Calculated properties

formula; symmetry; functional; tuned percentage of short-range HF exchange [%]; second central moment of the Wannier function used in the tuning procedure [Å²]
zinc indium telluride; I-4, #82; an optimally tuned hybrid (PBE-based); 30.0; 3.37
AlAg2BS4; I-4, #82; an optimally tuned hybrid (PBE-based); 29.3; 2.15